First-principles data

Ni1 Pd1 Sb4 in P21/c, monoclinic by GAM => calculated electronic band gap 0.00 eV